* In0.75Al1.25O3 (R-3c, rhombohedral), random mixed crystal: r²SCAN heat of mixing 99.9 meV/atom, mixing enthalpy interaction parameter 1.066 eV per shared site, crystallographic density D_x 5.55 g/cc, excess volume relative to Vegard's law 0.9 %
* Zn4P6ON12(110) slab (I-43m, cubic), outermost layer a half layer of P, subsurface 2 N, Zn and P2N3: r²SCAN offset of occupied surface levels above the VB edge 1.52 eV, bulk CBM minus lowest unoccupied surface-state energy 0.43 eV, azimuthally averaged tensile surface stress 3.8 N/m
* Ag2BeSiS4 (I-4, tetragonal), nitrogen-on-sulfur substitution: HSE06 (remark: further charges may be stable) (0/-) defect level above the top of the valence band 0.43 eV, (0/-) defect level below the bottom of the conduction band 2.95 eV
* LuAlO3 (Pnma), (010) surface, ending in half a plane of LuO over O, from the bulk band edges: HSE06 ionisation energy 6.52 eV
* Ba2VO(PO4)2 (C2/c), (100) surface, ending in O over O and Ba: r2SCAN+U outward relaxation of surface O atoms relative to the slab center 0.01 Å
* Ca6GeO8(100) slab (Fm-3m, cubic), outermost layer O, subsurface Ca4O2, from the bulk band edges: HSE06 ionisation energy 5.24 eV
* Ba0.5Ca0.5WO4 (C2/c, monoclinic), random mixed crystal: r²SCAN ΔE_f -2.85 eV atom⁻¹
* Al2O3, Pt migration by the interstitial mechanism, corundum, charge +2, unpaired electrons: 2: RPA+ on HSE06's orbitals (remark: If the spin changes on the way, to 0 unpaired electrons, the barrier in r2SCAN could be as low as 1.50 eV; If the spin changes on the way, to 0 unpaired electrons, the barrier in HSE06 could be as low as 1.47 eV; this method missed its lab check) activation energy for 3D migration 2.86 eV